Computed values

| Formula | Space group | Case | experimental value | Functional | Result |
|---|---|---|---|---|---|
| Mg2LaTaO6 | #148 | - | - | SevenNet-l3i5 (machine-learned potential) | elastic constant C44 62.67 GPa; Poisson's ratio (Hill average) 0.289; longitudinal speed of sound in a polycrystal 6.289 km/s; transverse speed of sound in a polycrystal 3.426 km/s; elastic Debye temperature 482.1 K |
| Zr5Si2C3 | R-3m | - | - | PET-MAD-S 1.6 (machine-learned potential) | elastic constant C44 118.8 GPa; Poisson's ratio (Hill average) 0.278; longitudinal speed of sound in a polycrystal 6.768 km/s; transverse speed of sound in a polycrystal 3.754 km/s; elastic Debye temperature 497.3 K |
| CaAg2 | #191 | - | - | PET-OMat-S (machine-learned potential) | elastic constant C44 15.38 GPa; Poisson's ratio (Hill average) 0.331; longitudinal speed of sound in a polycrystal 3.190 km/s; transverse speed of sound in a polycrystal 1.603 km/s; elastic Debye temperature 185.6 K |
| TiGaCl6 | #148 | - | - | SevenNet-0 (machine-learned potential) | elastic constant C44 21.75 GPa; Poisson's ratio (Hill average) 0.140; longitudinal speed of sound in a polycrystal 3.817 km/s; transverse speed of sound in a polycrystal 2.469 km/s; elastic Debye temperature 280.4 K |
| LaZnGa | #186 | - | - | PET-MAD-S 1.6 (machine-learned potential) | elastic constant C44 32.11 GPa; Poisson's ratio (Hill average) 0.305; longitudinal speed of sound in a polycrystal 3.804 km/s; transverse speed of sound in a polycrystal 2.015 km/s; elastic Debye temperature 234.8 K |
| SrAuAl2Ge | #107 | - | - | PET-OMAD-S (machine-learned potential) | elastic constant C44 45.96 GPa; Poisson's ratio (Hill average) 0.272; longitudinal speed of sound in a polycrystal 4.272 km/s; transverse speed of sound in a polycrystal 2.392 km/s; elastic Debye temperature 289.5 K |
| ZrPdNiAl | #187 | - | - | PET-OMat-S (machine-learned potential) | elastic constant C44 48.91 GPa; Poisson's ratio (Hill average) 0.334; longitudinal speed of sound in a polycrystal 5.467 km/s; transverse speed of sound in a polycrystal 2.728 km/s; elastic Debye temperature 361.2 K |
| Ga5AsSb4 | I-4 | on the lattice of In5AsSb4 | - | DFT (r2SCAN) | elastic constant C44 27.72 GPa; Poisson's ratio (Hill average) 0.021; longitudinal speed of sound in a polycrystal 3.390 km/s; transverse speed of sound in a polycrystal 2.371 km/s; elastic Debye temperature 237.1 K |
| CoRh3Sb4S4 | #146 | - | - | PET-OMat-S (machine-learned potential) | elastic constant C44 81.90 GPa; Poisson's ratio (Hill average) 0.253; longitudinal speed of sound in a polycrystal 5.381 km/s; transverse speed of sound in a polycrystal 3.096 km/s; elastic Debye temperature 388.6 K |
| chalcopyrite CdGeAs2 | I-42d | - | C44 = 42.1 GPa (chalcopyrite, single crystal, 290 K, ultrasonic wave velocity), Poisson's ratio = 0.32, longitudinal speed of sound = 3.78 km/s, Debye temperature = 241 K (chalcopyrite, calorimetric, 0 K value, low-temperature specific heat) | MACE-MPA-0 (machine-learned potential) | elastic constant C44 25.18 GPa; Poisson's ratio (Hill average) 0.342; longitudinal speed of sound in a polycrystal 3.884 km/s; transverse speed of sound in a polycrystal 1.905 km/s; elastic Debye temperature 214.1 K |
| LiCu3 | #221 | - | - | DFT-PBEsol | elastic constant C44 68.77 GPa; Poisson's ratio (Hill average) 0.328; longitudinal speed of sound in a polycrystal 4.816 km/s; transverse speed of sound in a polycrystal 2.438 km/s; elastic Debye temperature 359.6 K |
| EuNi2Ga | #194 | - | - | SevenNet-l3i5 (machine-learned potential) | elastic constant C44 19.46 GPa; Poisson's ratio (Hill average) 0.304; longitudinal speed of sound in a polycrystal 3.882 km/s; transverse speed of sound in a polycrystal 2.061 km/s; elastic Debye temperature 259.4 K |
| TiAg3 | #139 | - | - | CHGNet 0.3.0 (machine-learned potential) | elastic constant C44 46.81 GPa; Poisson's ratio (Hill average) 0.369; longitudinal speed of sound in a polycrystal 4.319 km/s; transverse speed of sound in a polycrystal 1.970 km/s; elastic Debye temperature 253.7 K |
| NiAuAgSn2 | #156 | - | - | PET-OMat-S (machine-learned potential) | elastic constant C44 15.10 GPa; Poisson's ratio (Hill average) 0.464 |
| TeBiCl | #156 | - | - | MACE-MPA-0+D3(BJ) (machine-learned potential) | elastic constant C44 10.03 GPa; Poisson's ratio (Hill average) 0.288 |
| Sc4RuAg3 | #123 | - | - | PET-OMat-S (machine-learned potential) | elastic constant C44 43.89 GPa; Poisson's ratio (Hill average) 0.324; longitudinal speed of sound in a polycrystal 4.595 km/s; transverse speed of sound in a polycrystal 2.347 km/s; elastic Debye temperature 291.7 K |
| HfCoC2 | #129 | - | - | MACE-MPA-0 (machine-learned potential) | elastic constant C44 21.54 GPa; Poisson's ratio (Hill average) 0.378 |
| Fe3Pt2Co3 | #115 | - | - | EAM (force field) | elastic constant C44 91.68 GPa; Poisson's ratio (Hill average) 0.396; longitudinal speed of sound in a polycrystal 4.230 km/s; transverse speed of sound in a polycrystal 1.755 km/s; elastic Debye temperature 259.2 K |
| Sr4CaCu | #123 | - | - | hybrid DFT (HSE06) | elastic constant C44 5.21 GPa; Poisson's ratio (Hill average) 0.369; longitudinal speed of sound in a polycrystal 2.669 km/s; transverse speed of sound in a polycrystal 1.216 km/s; elastic Debye temperature 115.2 K |
| CoNiIr | #156 | - | - | SevenNet-0 (machine-learned potential) | elastic constant C44 64.86 GPa; Poisson's ratio (Hill average) 0.372; longitudinal speed of sound in a polycrystal 5.144 km/s; transverse speed of sound in a polycrystal 2.319 km/s; elastic Debye temperature 336.4 K |
| Cs3NbO4 | #121 | - | - | SevenNet-l3i5 (machine-learned potential) | elastic constant C44 7.13 GPa; Poisson's ratio (Hill average) 0.387; longitudinal speed of sound in a polycrystal 3.073 km/s; transverse speed of sound in a polycrystal 1.319 km/s; elastic Debye temperature 145.7 K |
| Co2Ag | #139 | - | - | PET-OMat-S (machine-learned potential) | elastic constant C44 72.90 GPa; Poisson's ratio (Hill average) 0.321; longitudinal speed of sound in a polycrystal 4.621 km/s; transverse speed of sound in a polycrystal 2.373 km/s; elastic Debye temperature 334.4 K |
| LiTiIrSn | #216 | on the lattice of LiHfIrSn | - | DFT (r2SCAN) | elastic constant C44 73.98 GPa; Poisson's ratio (Hill average) 0.279; longitudinal speed of sound in a polycrystal 4.519 km/s; transverse speed of sound in a polycrystal 2.504 km/s; elastic Debye temperature 325.6 K |
| Fe2NiPd | #129 | - | - | PET-OMat-S (machine-learned potential) | elastic constant C44 63.67 GPa; Poisson's ratio (Hill average) 0.363; longitudinal speed of sound in a polycrystal 5.098 km/s; transverse speed of sound in a polycrystal 2.361 km/s; elastic Debye temperature 341.0 K |
| Be3Cd3SeTe5 | P3m1 | - | - | MACE-MPA-0 (machine-learned potential) | elastic constant C44 13.72 GPa; Poisson's ratio (Hill average) 0.326; longitudinal speed of sound in a polycrystal 3.742 km/s; transverse speed of sound in a polycrystal 1.901 km/s; elastic Debye temperature 208.2 K |
| Tl3ErV2O8 | #164 | - | - | DFT-PBEsol | elastic constant C44 12.17 GPa; largest spin moment on one atom 2.884 μB; Poisson's ratio (Hill average) 0.327; longitudinal speed of sound in a polycrystal 3.349 km/s; transverse speed of sound in a polycrystal 1.700 km/s; elastic Debye temperature 222.9 K |
| NaCaYF6 | #143 | - | - | PET-MAD-S 1.6 (machine-learned potential) | elastic constant C44 53.52 GPa; Poisson's ratio (Hill average) 0.266; longitudinal speed of sound in a polycrystal 6.150 km/s; transverse speed of sound in a polycrystal 3.475 km/s; elastic Debye temperature 501.2 K |
| ScPt2Ga | #123 | - | - | MACE-MPA-0 (machine-learned potential) | elastic constant C44 39.10 GPa; Poisson's ratio (Hill average) 0.356; longitudinal speed of sound in a polycrystal 3.941 km/s; transverse speed of sound in a polycrystal 1.864 km/s; elastic Debye temperature 245.6 K |
| La2Cu2PbSn | #187 | - | - | PET-OMAD-S (machine-learned potential) | elastic constant C44 36.34 GPa; Poisson's ratio (Hill average) 0.294; longitudinal speed of sound in a polycrystal 3.597 km/s; transverse speed of sound in a polycrystal 1.943 km/s; elastic Debye temperature 223.5 K |
| BaYAs | #139 | - | - | PET-MAD-S 1.6 (machine-learned potential) | elastic constant C44 20.29 GPa; Poisson's ratio (Hill average) 0.269; longitudinal speed of sound in a polycrystal 3.701 km/s; transverse speed of sound in a polycrystal 2.080 km/s; elastic Debye temperature 218.6 K |
| FePd6Au | #123 | - | - | MACE-MPA-0 (machine-learned potential) | elastic constant C44 82.14 GPa; Poisson's ratio (Hill average) 0.339; longitudinal speed of sound in a polycrystal 4.393 km/s; transverse speed of sound in a polycrystal 2.167 km/s; elastic Debye temperature 291.1 K |
| CaTl2Bi2 | #194 | - | - | MACE-MPA-0 (machine-learned potential) | elastic constant C44 4.28 GPa; Poisson's ratio (Hill average) 0.364; longitudinal speed of sound in a polycrystal 1.937 km/s; transverse speed of sound in a polycrystal 0.897 km/s; elastic Debye temperature 89.54 K |